First-principles data

monoclinic (P21/c) HfO2 (clamped to the polar phase's (111) plane at +2% biaxial strain, in its own lowest orientation) was studied in r2SCAN+rVV10, where its mean Born effective charge of Hf equals 5.16 e and its mean Born effective charge of O equals -2.58 e.